Computed values

Q: What does PBE give for aluminum tantalate(010) surface (Pbcn, No. 60) (thickness t = 16.9 Å) (remark: doubtful: it includes the strain energy of another functional's geometry)?
A: The surface energy is 1.26 J/m2.

Task: estimate the PBE result for ordered Hf0.5Zr0.5O2(001) surface (P21, No. 4) (thickness t = 10.5 Å) (remark: doubtful: it includes the strain energy of another functional's geometry).
Answer: surface energy 2.48 J/m2

Q: What does MACE-MPA-0 (machine-learned potential) give for the (100) surface of Sr2TiSnO6 (I4/m) (11.1 Å film)?
A: The surface energy is 0.99 J/m2.

Q: What does PET-MAD-S 1.6 (machine-learned potential) give for AgAl6(11-20) surface (R-3, No. 148) (thickness t = 7.5 Å)?
A: The surface energy is 1.08 J/m2.

Q: What does r2SCAN+rVV10 give for Hf3TiCN3(110) surface (P4mm, No. 99) (thickness t = 6.8 Å) (remark: doubtful: it includes the strain energy of another functional's geometry)?
A: The surface energy is 1.91 J/m2.

Task: estimate the LDA result for CsCl-type AlRu(110) surface (thickness t = 6.3 Å).
Answer: surface energy 2.59 J/m2

Task: estimate the PBEsol result for HgZn2SeTe2(11-20) surface (P3m1, No. 156) (thickness t = 6.4 Å).
Answer: surface energy 0.24 J/m2

Task: estimate the SevenNet-l3i5 (machine-learned potential) result for the (110) surface of InAl2N3 (Cmc21) (4.9 Å film).
Answer: surface energy 1.71 J/m2

Task: estimate the r2SCAN result for InScAl2O6(001) surface (P21/c, No. 14) (thickness t = 10.3 Å).
Answer: surface energy 1.25 J/m2

Q: What does r2SCAN give for Co2NiSi6(11-20) surface (P-3m1, No. 164) (thickness t = 3.8 Å)?
A: The surface energy is 1.72 J/m2.

Task: estimate the PBEsol result for vanadium nitride(110) surface (F-43m, No. 216) (thickness t = 13.8 Å) (remark: doubtful: it includes the strain energy of another functional's geometry).
Answer: surface energy 1.68 J/m2

Task: estimate the PBEsol result for In2ScAlAs4(11-20) surface (P3m1, No. 156) (thickness t = 8.4 Å).
Answer: surface energy 0.58 J/m2

Task: estimate the PBEsol result for B2 IrAl(110) surface (thickness t = 4.2 Å).
Answer: surface energy 2.41 J/m2

Task: estimate the PBE result for the (100) surface of Pb5S4Se (C2/m) (12.3 Å film).
Answer: surface energy 0.35 J/m2

Q: What does PW91 give for Cu3Ga(0001) surface (P63/mmc, No. 194) (thickness t = 6.4 Å)?
A: The surface energy is 1.35 J/m2.

Task: estimate the PET-OMat-S (machine-learned potential) result for ordered Hf0.5Zr0.5Se2(11-20) surface (R-3m, No. 166) (thickness t = 4.9 Å).
Answer: surface energy -0.18 J/m2

Q: What does RPBE give for orthorhombic tungsten diphosphide(010) surface (thickness t = 16.8 Å) (remark: doubtful: it includes the strain energy of another functional's geometry)?
A: The surface energy is 1.24 J/m2.

Task: estimate the WC result for marcasite-type osmium diphosphide(010) surface (Pnnm, No. 58) (thickness t = 14.7 Å) (remark: doubtful: it includes the strain energy of another functional's geometry).
Answer: surface energy 2.13 J/m2

Task: estimate the PBEsol result for ordered In0.4Ga0.2Al0.4P(010) surface (Cm, No. 8) (thickness t = 7.9 Å).
Answer: surface energy 0.80 J/m2

Q: What does LDA give for A-type lanthana(0001) surface (thickness t = 12.4 Å) (remark: doubtful: it includes the strain energy of another functional's geometry)?
A: The surface energy is 0.99 J/m2.

Task: estimate the PBE result for ordered Cd0.2Hg0.4Zn0.4Te(010) surface (Cm, No. 8) (thickness t = 4.4 Å) (remark: doubtful: it includes the strain energy of another functional's geometry).
Answer: surface energy 0.19 J/m2

Q: What does EAM (force field) give for TaWMo(010) surface (Fmm2, No. 42) (thickness t = 6.8 Å)?
A: The surface energy is 2.25 J/m2.

Q: What does PBEsol give for zinc blende cadmium selenide(110) surface (thickness t = 11.0 Å) (remark: doubtful: it includes the strain energy of another functional's geometry)?
A: The surface energy is 0.34 J/m2.

Q: What does SevenNet-0 (machine-learned potential) give for ordered Mg0.25Zn0.75O(010) surface (Amm2, No. 38) (thickness t = 11.9 Å)?
A: The surface energy is 2.41 J/m2.